r2SCAN+rVV10 predicts that Au5 Ba1 [P6/mmm, No. 191] has a net magnetization of 0.0 μB per atom.
r2SCAN+D4 gives Y$_2$Se$_3$ (yttrium sesquiselenide) [R$\bar{3}$m, No. 166] a heat of formation of -2.1 eV atom⁻¹.
RPA, on RPBE's structures predicts that the Al1 Ge1 Zr2(1 1 1) surface [Amm2, No. 38] (sites: 2) has an adsorption energy of CO in the random phase approximation of -1.49 eV.
r2SCAN+rVV10 gives Au1 La3 O1 [Pm$\bar{3}$m, No. 221] a heat of formation of -1.5 eV atom⁻¹.
r2SCAN+rVV10 gives β-thallium(I) tellurite a theoretical density of 8.22 g/cm3, a formation energy with respect to competing phases of -18 meV/atom and a cohesive energy of 3.65 eV atom⁻¹.
In experiments on GaP (F-43m), the smallest direct gap is 2.78 eV (zincblende, 300 K). hybrid DFT (HSE06) gives cubic gallium(III) phosphide a calculated smallest direct band-gap energy E$_g$,dir of 2.78 eV.
r2SCAN+rVV10 gives Zr2InC MAX phase [P63/mmc] a net magnetization of 0.0 μB per atom.
DFT (r2SCAN) gives HfZrRu2H6 [Fm-3m] an average volume per atom of 9 Å³/atom.
r2SCAN+U gives the Ge3 Ni2 O8(1 0 0) surface [C2/m, No. 12] a surface formation energy of 0.7 J/m².
In the lab, Zn2SnO4 (Fd-3m) shows an electron affinity of 4.33 eV and an ionisation energy of 7.94 eV. r2SCAN+rVV10 gives the (3$\bar{1}$$\bar{2}$1) surface of Zn$_2$SnO$_4$ (dizinc stannate) [R$\bar{3}$, No. 148] (remark: a learned potential puts a cut that couldn't be used 0.08 J/m² lower) a semilocal EA of 4.72 eV and an E$_{vac}$ − E$_{VBM}$ (semilocal DFT) of 6.42 eV.
DD-r2SCANH with spin-orbit coupling predicts that Cd2 Mg1 Te4 Zn1 [I$\bar{4}$, No. 82] has a calculated E$_g$ of 2.3 eV.
r2SCAN+rVV10 gives CuSc5Se4 [I4/m] a net magnetization of 0.0 μB per atom.
DFT (r2SCAN) gives Nb5 O17 Sr5 [Pnnm, No. 58] a net magnetization of 0.0 μB per atom.
DFT (r2SCAN) predicts that the Bi1 In1 O8 Ta2(0 0 1) surface [P$\bar{1}$, No. 2] has an ionization potential (IP) of 6.2 eV.
DFT (r2SCAN) gives half-Heusler ZrPtSn an average volume per atom of 22 Å³/atom.
DFT (r2SCAN) predicts that Ba24HfMo7O48 [P1] has a shear modulus G of 37 GPa and an elastic modulus of 99 GPa.
the study of adsorption in HSE06+D4 (starting from r2SCAN's structures) predicts that the Cu3 Ga8 Lu3(0 0 1) surface [Immm, No. 71] has a sulfur adsorption energy E$_{ads}$ at the HSE06-D4 level of -2.61 eV.
r2SCAN+rVV10 gives Sc3 Se1 [Pnma, No. 62] an average volume per atom of 22 Å³/atom.
DFT (r2SCAN) predicts that the Al2 Mn1 Ni1(1 0 3) surface [I4/mmm, No. 139] has a surface formation energy of 1.7 J/m².
DFT (r2SCAN) predicts that the (10-1) surface of Ba3La4O9 [Cc] has a surface formation energy of 0.8 J/m².
hybrid DFT (HSE06) gives Hf1 Mg1 O12 S3 [R3c, No. 161] a calculated E$_g$ of 6.7 eV.
PBE0 predicts that Ba17Ca9CrO27 [Cm] has a heat of formation of -2.6 eV atom⁻¹.
DFT (r2SCAN) gives BaSi2O5 [Cmce] a B$_0$ of 121 GPa.
G₀W₀@r2SCAN gives SnBaF4 [P4/nmm, #129] a calculated G0W0 band gap of 6.04 eV.
r2SCAN+rVV10 gives K1 Pb3 Te4 [Cmmm, No. 65] (face: (2 0 1)) a (201) surface energy (lowest-energy termination) of 0.19 J/m².
DFT (r2SCAN) gives Co1 Sc2 Zn1 [Fm$\bar{3}$m, No. 225] a shear modulus G of 50 GPa and an elastic modulus of 126 GPa.
r2SCAN+rVV10 gives I4 Mn1 Sn1 [C2/m, No. 12] a theoretical density of 5.05 g/cm3, a formation energy with respect to competing phases of 17 meV/atom and a cohesive energy of 2.77 eV atom⁻¹.
r2SCAN+rVV10 predicts that CsBiZnTe3 [Cmcm] has a shear modulus G of 14 GPa and an elastic modulus of 35 GPa.
DFT-PBEsol gives the (101) surface of tetragonal Mo5Si3 [I4/mcm] a vacuum work function of 4.5 eV.
r2SCAN+rVV10 predicts that the (0 0 1) surface of SrZrSe$_3$ (strontium zirconium selenide) [Pnma, No. 62] has a surface formation energy of 0.6 J/m².
r2SCAN with independent particles and HSE06's gap, at long wavelengths gives CaPtF$_6$ (calcium hexafluoroplatinate(IV)) [R$\bar{3}$, No. 148] (gap: HSE06, wavelength: 589, thickness: 500) a zero-frequency IPA refractive index n(0) of 1.58 and an independent-particle birefringence Δn in the long-wavelength limit of 0.019.
DFT (r2SCAN) gives the Cr1 Mo17 N36(11$\bar{2}$0) surface [R3m, No. 160] (NM calculation) a surface formation energy of 3.3 J/m².